HISS gives TaIrPtAl (R3m) (keeping the TaIrCoAl lattice) an electronic DOS in a window of about ±0.4 eV centered on the Fermi energy of 0.578 states/eV per atom.
rMS-RPBEl gives TaTi2Si3C6 (P3m1) (remark: doubtful: the average over energy may be far from the value at the Fermi level itself, and can even change the other way) an electronic DOS in a window of about ±0.4 eV centered on the Fermi energy of 0.260 states/eV per atom.
r2SCAN+rVV10+SOC gives Ta2NbRu6Pt3 (C2/m) (at 6 GPa) an electronic DOS in a window of about ±0.4 eV centered on the Fermi energy of 0.663 states/eV per atom.
DFT (PBEsol) predicts that Ca2PdZn2 (C2/m) has an electronic DOS in a window of about ±0.4 eV centered on the Fermi energy of 0.525 states/eV per atom.
HSE06 hybrid DFT gives Hg4SiGe3Te4 (P3m1) (remark: doubtful) an electronic DOS in a window of about ±0.4 eV centered on the Fermi energy of 0.107 states/eV per atom.
r2SCAN meta-GGA gives Mo5Si (Cmmm) an electronic DOS in a window of about ±0.4 eV centered on the Fermi energy of 0.752 states/eV per atom and a maximum phonon frequency at Γ (simulation cell) of 308.2 1/cm.
r2SCAN+rVV10 predicts that Zr3PdAu5Al3 (Imm2) has an electronic DOS in a window of about ±0.4 eV centered on the Fermi energy of 0.299 states/eV per atom.
DFT (PBEsol) gives Ti3Co2Cu (P4/mmm) an electronic DOS in a window of about ±0.4 eV centered on the Fermi energy of 1.189 states/eV per atom and a highest spin magnetic moment among all atomic sites of 0.000 μB.
MS0 predicts that TiRhCu2Al8 (P422) has an electronic DOS in a window of about ±0.4 eV centered on the Fermi energy of 0.449 states/eV per atom.
revTPSS gives Ti2Mo2Se5Te3 (P3m1) (keeping the W2Mo2Se5Te3 lattice) an electronic DOS in a window of about ±0.4 eV centered on the Fermi energy of 0.445 states/eV per atom.
r2SCAN meta-GGA predicts that Zr6Ag3AlIn2 (Cmmm) has an electronic DOS in a window of about ±0.4 eV centered on the Fermi energy of 0.737 states/eV per atom, a maximum phonon frequency at Γ (simulation cell) of 259.6 1/cm and a mixing energy relative to Zr2AgAl and Zr2AgIn in the P4/mmm structure of 8.497 meV per atom.
DFT-LDA gives W4Si3C (Fmm2) an electronic DOS in a window of about ±0.4 eV centered on the Fermi energy of 0.353 states/eV per atom.
HSE06 hybrid DFT predicts that MgCdSc8Zr2 (I4/mmm) has an electronic DOS in a window of about ±0.4 eV centered on the Fermi energy of 1.035 states/eV per atom, a maximum phonon frequency at Γ (simulation cell) of 265.1 1/cm and a mixing energy relative to MgSc4Zr and CdSc4Zr in the P4/mmm structure of -5.778 meV per atom.
DFT (PBEsol) gives Nb2WB6 (R-3m) an electronic DOS in a window of about ±0.4 eV centered on the Fermi energy of 0.385 states/eV per atom, a G_Hill of 192.7 GPa, an aggregate Young's modulus Y (VRH) of 479.8 GPa, a maximum phonon frequency at Γ (simulation cell) of 832.8 1/cm, a νH of 0.245 and a vL (polycrystal) of 7.974 km s⁻¹.
GAM gives Ni2PdO4 (Cmmm) (remark: not the ground state) an electronic DOS in a window of about ±0.4 eV centered on the Fermi energy of 0.507 states/eV per atom, a spin polarization P close to the Fermi level of -59.06 % and a highest spin magnetic moment among all atomic sites of 1.550 μB.
HSE06 hybrid DFT gives Ta2NiAl3 (P6_3/mmc) an electronic DOS in a window of about ±0.4 eV centered on the Fermi energy of 0.302 states/eV per atom, a G_Hill of 130.1 GPa, an aggregate Young's modulus Y (VRH) of 314.9 GPa, an elastic stiffness constant C11 of 347.8 GPa, an elastic stiffness constant C12 of 80.88 GPa and an elastic stiffness constant C13 of 100.3 GPa.
DFT-LDA gives Ti6MoWCo4 (I4/mmm) an electronic DOS in a window of about ±0.4 eV centered on the Fermi energy of 0.967 states/eV per atom.
HISS predicts that SnGe7Pb4 (P3m1) (remark: doubtful) has an electronic DOS in a window of about ±0.4 eV centered on the Fermi energy of 0.122 states/eV per atom.
HSE06 hybrid DFT gives WTi5C6 (P-6m2) (on the lattice of WMo5C6) an electronic DOS in a window of about ±0.4 eV centered on the Fermi energy of 0.247 states/eV per atom.
r2SCAN meta-GGA predicts that Nb2MoRu9 (P-3m1) has an electronic DOS in a window of about ±0.4 eV centered on the Fermi energy of 1.012 states/eV per atom, a maximum phonon frequency at Γ (simulation cell) of 222.2 1/cm and a mixing energy relative to NbRu3 and MoRu3 in the Pm-3m structure of -1.920 meV per atom.
r2SCAN meta-GGA gives Rh4As4Te3S (Cm) (on the lattice of Rh4As4Se3S) an electronic DOS in a window of about ±0.4 eV centered on the Fermi energy of 0.088 states/eV per atom.
LAK gives Ga5AlN2Sb4 (P3m1) an electronic DOS in a window of about ±0.4 eV centered on the Fermi energy of 0.121 states/eV per atom.
DFT (PBEsol) gives Ca2ZnRu2 (C2/m) an electronic DOS in a window of about ±0.4 eV centered on the Fermi energy of 0.476 states/eV per atom and a maximum phonon frequency at Γ (simulation cell) of 280.7 1/cm.
PBEsol+SOC gives Y2Co3RuP4 (C222) an electronic DOS in a window of about ±0.4 eV centered on the Fermi energy of 0.592 states/eV per atom, a highest spin magnetic moment among all atomic sites of 0.620 μB and a largest magnitude of the atomic orbital moment μL of 0.035 μB.